ScF3(100) surface at a six-coordinate site, reaction Sc(Me2amd)2* + F* + H(Me2amd)(g) → Sc(Me2amd)3* + HF(g) (Me2amd = N,N'-dimethylacetamidinate) at a top Sc atom (originally bonded to 6 F), 1.62 nm² surface cell by r2SCAN+rVV10 (remark: not checked against measurements; a state may be metastable) => reaction energy of ligand uptake 1.49 eV
clean Ge(001)-(2×1) apart from the reaction site, reaction SiHCl2* → SiHCl* + Cl* (decomposition of an adsorbed fragment; the group's Cl moves to a surface Ge atom that is bonded to its site, and its Si atom bonds to a surface Ge atom that is bonded to its site) at neighbouring atoms of two dimers in one row (Ge-SiHCl2 and Ge-H), 2.56 nm² surface cell by HSE06-D3(BJ)//r2SCAN+rVV10 (remark: not checked against measurements; the reference surface relaxed to a lower form) => E_rxn to the product, at the best site located 0.19 eV
1,3-c-C6H8 adsorbate on Rh(100), chd: 1,3-cyclohexadiene by rev-vdW-DF2 (remark: this method missed its lab check) => adsorption energy ΔE_ads (exothermic negative) -2.68 eV, formation energy ΔEf with respect to gaseous CH4 and H2 3.87 eV
α-Al2O3, Au at the Al position (Au_Al), total spin moment of 2 μB in the 0 charge state and 1 μB in the -1 charge state by DD-r2SCAN (remark: such values missed their lab check) => photoluminescence linewidth at 0 K for recombination of a conduction-band electron with the defect in charge state 0 0.65 eV, emission linewidth at 0 K for hole capture by the -1 charge state 0.64 eV
the reaction Hf(cyclo[CCHCHCHCH])Cp(NH)Cl* → Hf(cyclo[CCHCHCHCH])Cp(NH)* + Cl* on Hf/N-terminated HfN(100) by RPBE//rev-vdW-DF2 (remark: this method puts whole depositions too far uphill) => reaction energy at infinite separation of the adsorbed species -0.34 eV
acetic acid adsorbed on fluorinated bixbyite In2O3(111), with 10.1 F per nm², molecular adsorption, coverage 0.56 nm⁻² by RPBE-D3//r2SCAN+rVV10 (remark: not checked against measurements; one of several forms of this termination) => adsorbate binding energy Eb (more negative = stronger binding) -1.10 eV
SiH3 adsorbed on Si-terminated IrSi(011) (axes b < a < c) precovered with 8.9 CH3 per nm², surface cell area 1.57 nm² by rev-vdW-DF2 (remark: the layer has a lower arrangement that the search missed) => Bader charge on the adsorbate (net) 0.53 e, adsorption-induced work function change -0.04 eV, highest harmonic vibrational frequency of the adsorbate 2233 cm-1
amorphous oxide with a metal composition of In:Ga:Zn = 1:3:2, O atom (neighbours Ga at 1.84 Å (which has 4 O), Ga at 1.88 Å (5 O), In at 2.17 Å (5 O)), quenched sample no. 7, free of defects, convolved with a 1 eV broadening function, energies calibrated on the observed peak of ZnO by r2SCAN with a full core hole (remark: such values missed their lab check; a learned potential made the glass) => O K-edge absorption onset at a cross section of 0.25 Mb 532.41 eV, E_centroid (O K-edge XAS, 528–548 eV) 538.67 eV, O K-edge XAS peak position (1st of 3 peaks) 535.2 eV, photon energy of O K-edge absorption peak 2 of 3 538.5 eV, energy of the 3rd of 3 peaks in the O K-edge XAS spectrum 540.8 eV